formula, symmetry, system, method, result
hexagonal BiInAu3Ag, No. 187, -, r²SCAN, density of states N(E) averaged over approximately E_F ± 0.2 eV 0.356 states/eV per atom
cubic ZnLa, No. 221, in the unit cell of YZn, WC, density of states N(E) averaged over approximately E_F ± 0.2 eV 0.924 states/eV per atom; ⟨v_F⟩ 4.985 10⁵ m/s
orthorhombic CuFeRe2, No. 25, -1.2% strain applied along the [001] axis, GGA-PBE, density of states N(E) averaged over approximately E_F ± 0.2 eV 0.763 states/eV per atom; ⟨v_F⟩ 3.717 10⁵ m/s; spin polarization near the Fermi level -7.33 %; maximum local spin moment 1.638 Bohr magnetons; strain energy per atom 1.799 meV/atom; uniaxial stress (tension positive) -3.615 GPa
WP, P-6m2, -2% uniaxial strain along [11-20], GGA-PBE, density of states N(E) averaged over approximately E_F ± 0.2 eV 0.388 states/eV per atom; ⟨v_F⟩ 6.733 10⁵ m/s; strain energy per atom 5.404 meV/atom; uniaxial stress (tension positive) -5.915 GPa
FePt2Ni4, R-3m, -2.4% biaxial strain in the (0001) plane, GGA-PBE, density of states N(E) averaged over approximately E_F ± 0.2 eV 1.317 states/eV per atom; spin polarization near the Fermi level -71.92 %; maximum local spin moment 2.847 Bohr magnetons; strain energy per atom 20.71 meV/atom; avg. in-plane stress (+ = tension) -11.61 GPa
cubic CoZn, No. 221, -, LDA, density of states N(E) averaged over approximately E_F ± 0.2 eV 1.442 states/eV per atom; ⟨v_F⟩ 2.153 10⁵ m/s; spin polarization near the Fermi level -74.04 %; maximum local spin moment 0.583 Bohr magnetons; modulus of rigidity (Hill average) 91.65 GPa; Young's modulus (Voigt–Reuss–Hill average) 241.0 GPa
hexagonal V3Si, No. 194, -, r²SCAN, density of states N(E) averaged over approximately E_F ± 0.2 eV 0.804 states/eV per atom; spin polarization near the Fermi level -21.89 %; maximum local spin moment 0.322 Bohr magnetons
rhombohedral GeInSbSe4, No. 160, in the unit cell of GeBiSbSe4, vdW-DF-C09, density of states N(E) averaged over approximately E_F ± 0.2 eV 0.429 states/eV per atom
InAlNSb, R3m, "+2% biaxial strain in the (0001) plane, other dimensions held", LDA, density of states N(E) averaged over approximately E_F ± 0.2 eV 0.247 states/eV per atom; avg. in-plane stress (+ = tension) 2.974 GPa
tetragonal TaRuSr2O6, No. 123, "(001) biaxial strain, ε = +1.6%", r²SCAN, density of states N(E) averaged over approximately E_F ± 0.2 eV 0.210 states/eV per atom; spin polarization near the Fermi level -80.04 %; maximum local spin moment 0.833 Bohr magnetons; strain energy per atom 8.303 meV/atom; avg. in-plane stress (+ = tension) 6.663 GPa
tetragonal VZr2MoN4, No. 99, -, LDA, density of states N(E) averaged over approximately E_F ± 0.2 eV 0.684 states/eV per atom; spin polarization near the Fermi level 17.29 %; maximum local spin moment 0.919 Bohr magnetons
hexagonal ReVS2Te2, No. 187, -, GGA-PBE, density of states N(E) averaged over approximately E_F ± 0.2 eV 0.671 states/eV per atom; spin polarization near the Fermi level -22.23 %; maximum local spin moment 0.708 Bohr magnetons
tetragonal Bi2In2Ag, No. 107, in the unit cell of CuIn2Bi2, LDA, density of states N(E) averaged over approximately E_F ± 0.2 eV 0.491 states/eV per atom
Ga2SeTe2, R-3m, -, PBE+D3(BJ), density of states N(E) averaged over approximately E_F ± 0.2 eV 0.380 states/eV per atom
tetragonal SnFe2BaO6, No. 123, -, PW91, density of states N(E) averaged over approximately E_F ± 0.2 eV 0.393 states/eV per atom; spin polarization near the Fermi level 9.10 %; maximum local spin moment 2.832 Bohr magnetons
rhombohedral Al2Li3, No. 166, "+3% (0001) biaxial strain, out-of-plane dimension fixed", GGA-PBEsol, density of states N(E) averaged over approximately E_F ± 0.2 eV 0.207 states/eV per atom; strain energy per atom 10.96 meV/atom; avg. in-plane stress (+ = tension) 3.406 GPa